First-principles data

PH₃ on the fully Si–F terminated Si(111) surface, coverage 0.87 per nm², intact; r²SCAN+rVV10 (remark: an idealized termination); deformation energy of the surface: 0.19 eV; deformation energy of the adsorbate: 0.03 eV; interaction energy of the deformed adsorbate and surface: -0.43 eV; nonlocal dispersion term of the adsorption energy: -0.17 eV; zero-point energy change on adsorption: 0.08 eV; highest harmonic wavenumber of the adsorbate: 2443 cm-1